{"formula": "clean CoSi₂(111) terminated by a Si-Co-Si trilayer", "case": "reaction [C6H5N]H* + Hf(NMe2)4 → [C6H5N]Hf(NMe2)3* + HNMe2 (Hf(NMe2)4 = tetrakis(dimethylamido)hafnium) at a full inhibitor layer of aniline (bound by aniline → C6H6N* + H*; 3.6 per nm²), less one molecule per cell,, lateral cell area: 1.10 nm²", "xc": "r2SCAN+rVV10", "remark": "an unconfirmed saddle", "atoms-in-molecules (AIM) charge of the reacting H atom at the transition state [e]": 0.49, "atoms-in-molecules (AIM) charge of the reacting Hf atom at the transition state [e]": 2.39}
{"formula": "amorphous Al₂O₃ with 7.2 OH/nm²", "case": "reaction C6H15OSi* + H2 → C6H16OSi + H* at a full inhibitor layer of butyl(dimethylamino)dimethylsilane (bound by SiMe2(nBu)(NMe2) + H* → SiC6H15* + C2H7N; 2.7 per nm²), 10 Pa gas pressure, 1.11 nm² cell", "xc": "transition-state theory on rev-vdW-DF2//r2SCAN+rVV10", "remark": "r2SCAN+rVV10 missed its lab check on layers' densities and losses; one patch of a glass that a learned potential made; the slab has a lower form", "log10 of the site-normalised net rate (s⁻¹) at 150 °C, parallel reactions not considered": -19.5, "log10 of the site-normalised net rate (s⁻¹) at 250 °C, parallel reactions not considered": -15.3, "log10 of the site-normalised net rate (s⁻¹) at 350 °C, parallel reactions not considered": -12.5, "log10 of the site-normalised net rate (s⁻¹) at 450 °C, parallel reactions not considered": -10.4}
{"formula": "clean TiN (100) facet", "case": "MoCl5 adsorbed on a full inhibitor layer of iodoethane (bound by EtI → C2H5* + I*; 1.7 per nm²), less one molecule per cell,, lateral cell area: 1.78 nm²", "xc": "transition-state theory on rev-vdW-DF2//r2SCAN+rVV10", "remark": "not checked against measurements; its electronic state is in doubt; the inhibitors move aside, over an unknown barrier; with estimated vibrations", "Arrhenius activation energy Ea,des for desorption of the intact molecule, T = 400 °C [eV]": 5.35, "log10[k_des,mol (s⁻¹)] at 250 °C": -32.3, "log10[k_des,mol (s⁻¹)] at 400 °C": -20.8, "log10[k_des,mol (s⁻¹)] at 550 °C": -13.5}
{"formula": "clean (100) surface of copper", "case": "reaction Hf(NMe2)4 → C8H23HfN4* + H* (by C-H scission; Hf(NMe2)4 = tetrakis(dimethylamido)hafnium) at a full inhibitor layer of butanethiol (bound by BuSH → C4H9S* + ½ H2; 5.9 per nm²), less one molecule per cell,, 10 Pa gas pressure, 1.01 nm² cell", "xc": "transition-state theory on optB88-vdW//r2SCAN+rVV10", "remark": "not checked against measurements; a higher saddle may lie on the way; the reference layer relaxed to a lower form; with estimated vibrations", "Arrhenius parameter Ea for the rate constant from the adsorbed state at 250 °C [eV]": 2.67, "log10[k(250 °C)/s⁻¹] for the adsorbed precursor state reacting": -15.9, "log10 γ (γ = reaction probability per collision) at 250 °C": -27.0}
{"formula": "wurtzite CoO(0001) with 5.7 bridging OH per nm² (a model of cobalt's native oxide)", "case": "H2 adsorbed on a full inhibitor layer of bis(dimethylamino)dimethylsilane (bound by SiMe2(NMe2)2 + H* → SiC4H12N* + C2H7N; 2.8 per nm²), 1.40 nm² cell", "xc": "transition-state theory on optB88-vdW//r2SCAN+rVV10", "remark": "r2SCAN+rVV10 missed its lab check on layers' densities and losses; this method nearly closes the oxide's gap", "log10[k_des,mol (s⁻¹)] at 150 °C": 11.7, "log10[k_des,mol (s⁻¹)] at 250 °C": 11.7, "log10[k_des,mol (s⁻¹)] at 350 °C": 11.6, "log10[k_des,mol (s⁻¹)] at 450 °C": 11.6}
{"formula": "amorphous Si3N4 with 4.3 NH2 and 4.3 NH per nm²", "case": "reaction [C6H5O]* + MoCl5 → Cl* + [C6H5O]MoCl4 at a full inhibitor layer of phenol (bound by phenol → C6H5O* + H*; 1.7 per nm²), less one molecule per cell,, 1.16 nm² cell, gas at 10 Pa", "xc": "transition-state theory on HSE06-D3(BJ)//r2SCAN+rVV10", "remark": "not checked against measurements; from a constrained structure, not a true saddle; its edge-sharing tetrahedra may be unusually reactive; its electronic state is in doubt; one patch of a glass that a learned potential made; the slab has a lower form; with estimated vibrations", "log10 of the site-normalised net rate (s⁻¹) at 250 °C, parallel reactions not considered": -12.5, "log10 of the site-normalised net rate (s⁻¹) at 400 °C, parallel reactions not considered": -9.3, "log10 of the site-normalised net rate (s⁻¹) at 550 °C, parallel reactions not considered": -8.0}
{"formula": "bare Ru(0001)", "case": "reaction Ru(acac)3 → C15H20O6Ru* + H* (by C-H scission; Ru(acac)3 = tris(acetylacetonato)ruthenium) at a full inhibitor layer of aniline (bound by aniline → C6H6N* + ½ H2; 1.9 per nm²), 1.57 nm² cell", "xc": "r2SCAN+rVV10", "atoms-in-molecules (AIM) charge of the reacting Ru atom at the transition state [e]": 0.09, "atoms-in-molecules (AIM) charge of the reacting C atom at the transition state [e]": -0.10, "atoms-in-molecules (AIM) charge of the reacting H atom at the transition state [e]": -0.04}
{"formula": "amorphous HfO₂ with 6.7 OH/nm²", "case": "reaction [C6H5N]H* + ZrCp(NMe2)3 → [C6H5N]Zr(C5H5)(NMe2)2* + HNMe2 (ZrCp(NMe2)3 = (cyclopentadienyl)tris(dimethylamido)zirconium) at a full inhibitor layer of aniline (bound by aniline + OH* → C6H6N* + H2O; 4.2 per nm²), 10 Pa gas pressure, 1.19 nm² cell", "xc": "transition-state theory on HSE06-D3(BJ)//r2SCAN+rVV10", "remark": "not checked against measurements; from a constrained structure, not a true saddle; one patch of a glass that a learned potential made; with estimated vibrations", "log10[k(250 °C)/s⁻¹] for the adsorbed precursor state reacting": -25.8}
{"formula": "hydroxylated m-ZrO₂(1̄11) with 4.5 × 10¹⁴ bridging OH/cm²", "case": "bis(acetylacetonato)dicarbonylruthenium adsorbed, lateral cell area: 1.33 nm²", "xc": "r2SCAN+rVV10", "remark": "crowded by its periodic images; includes a rearrangement of the surface; the adsorbed molecule has a nearly broken bond", "closest approach of the molecule's O to any surface Zr atom [Å]": 2.32, "closest approach of the molecule's Ru to any surface O atom [Å]": 2.06, "closest approach of the molecule's O to any surface H atom [Å]": 1.79, "maximum relative elongation of the molecule's Ru–O bonds on adsorption [%]": 90, "adsorbate net charge from Bader analysis [e]": -0.17}
{"formula": "W(110) surface covered by half a monolayer of oxygen on triply coordinated sites in a (2×1) pattern", "case": "reaction HfCl4 → HfCl3* + Cl* at a full inhibitor layer of (dimethylamino)trimethylsilane (bound by SiMe3(NMe2) → SiC3H9* + C2H6N*; 1.2 per nm²), less one molecule per cell,, lateral cell area: 1.70 nm²", "xc": "r2SCAN+rVV10", "reacting Hf···Cl separation at the transition state [Å]": 2.65, "reacting Hf···O separation at the transition state [Å]": 2.16, "reacting Cl···W separation at the transition state [Å]": 2.86}
{"formula": "amorphous SiO₂ with 4.1 OH/nm²", "case": "reaction Mo(MeCp)(CO)2(NO) → Mo(MeCp)(CO)(NO)* + CO (Mo(MeCp)(CO)2(NO) = dicarbonyl(methylcyclopentadienyl)(nitrosyl)molybdenum) at a full inhibitor layer of bis(dimethylamino)dimethylsilane (bound by SiMe2(NMe2)2 + H* → SiC4H12N* + C2H7N; 2.1 per nm²), less one molecule per cell,, lateral cell area: 1.45 nm²", "xc": "HSE06-D3(BJ)//r2SCAN+rVV10", "remark": "not checked against measurements; one patch of a glass that a learned potential made; the reference layer relaxed to a lower form; the slab has a lower form", "ΔE‡ relative to the separated reactants [eV]": 1.29, "Ea from the adsorbed state [eV]": 2.14, "TS energy on the inhibited surface relative to that on the uninhibited surface, each at its best site [eV]": 0.51, "reaction energy with the products still adsorbed, referenced to the separated reactants [eV]": 1.21, "E(separated products) − E(separated reactants) [eV]": 1.17}
{"formula": "clean (110) surface of molybdenum", "case": "reaction C6H5S* + H2 → PhSH + H* at a full inhibitor layer of benzenethiol (bound by PhSH → C6H5S* + ½ H2; 2.0 per nm²), lateral cell area: 1.54 nm²", "xc": "rev-vdW-DF2//r2SCAN+rVV10", "remark": "r2SCAN+rVV10 missed its lab check on layers' densities and losses", "E(separated products) − E(separated reactants) [eV]": 3.74}
{"formula": "bare NiAl(110)", "case": "reaction BuSH → SBu* + H* (by S-H scission; BuSH = butanethiol), 0.92 nm² cell, gas at 10 Pa", "xc": "transition-state theory on rev-vdW-DF2//r2SCAN+rVV10", "remark": "this method missed its lab check on sticking probabilities; an unconfirmed saddle; assumes that the H is carried off; with estimated vibrations", "log10 of the site-normalised net rate (s⁻¹) at 150 °C, parallel reactions not considered": 4.4, "log10 of the site-normalised net rate (s⁻¹) at 250 °C, parallel reactions not considered": 4.1, "log10 of the site-normalised net rate (s⁻¹) at 350 °C, parallel reactions not considered": 3.6, "log10 of the site-normalised net rate (s⁻¹) at 450 °C, parallel reactions not considered": 3.1}
{"formula": "amorphous Si₂N₂O slab bearing NH₂ (1.7 nm⁻²), OH (3.4 nm⁻²) and NH (3.4 nm⁻²)", "case": "reaction N-H* + Hf(MeCp)2Me(OMe) → N-Hf(MeCp)2Me* + MeOH (Hf(MeCp)2Me(OMe) = methoxo(methyl)bis(methylcyclopentadienyl)hafnium), 10 Pa gas pressure, 1.18 nm² cell", "xc": "transition-state theory on optB88-vdW//r2SCAN+rVV10", "remark": "r2SCAN+rVV10 missed its lab check on sticking probabilities; its edge-sharing tetrahedra may be unusually reactive; one patch of a glass that a learned potential made; the slab has a lower form; with estimated vibrations", "log10[k(250 °C)/s⁻¹] for the adsorbed precursor state reacting": -1.4}
{"formula": "2×1 reconstruction of Si(100) with one OH and one H coadsorbed on each dimer and OH at the same end of every dimer in a row", "case": "reaction O-H* + Hf(NMe2)4 → O-Hf(NMe2)3* + HNMe2 (Hf(NMe2)4 = tetrakis(dimethylamido)hafnium) at a full inhibitor layer of (dimethylamino)trimethylsilane (bound by SiMe3(NMe2) + H* → SiC3H9* + C2H7N; 3.4 per nm²), less one molecule per cell,, lateral cell area: 1.18 nm²", "xc": "optB88-vdW//r2SCAN+rVV10", "remark": "not checked against measurements", "reaction energy with the products still adsorbed, referenced to the separated reactants [eV]": -1.65, "E(separated products) − E(separated reactants) [eV]": -1.65}
{"formula": "disordered RuO2 layer on Ru(0001), with 3.8 OH per nm² (a model of ruthenium's native oxide), carrying the product of O-H* + Mo(NMe2)4 → O-Mo(NMe2)3* + HNMe2", "case": "reaction Mo(NMe2)3* + H2 → MoH(NMe2)2* + HNMe2, 1.57 nm² cell", "xc": "optB88-vdW//r2SCAN+rVV10", "remark": "not checked against measurements; its electronic state is in doubt; one patch of a glass that a learned potential made; the precursor's own reaction is doubtful", "Ea from the adsorbed state [eV]": 2.17, "ΔE‡ relative to the separated reactants [eV]": 1.94, "reaction energy with the products still adsorbed, referenced to the separated reactants [eV]": 0.25, "E(separated products) − E(separated reactants) [eV]": 1.21, "by-product desorption energy [eV]": 0.96}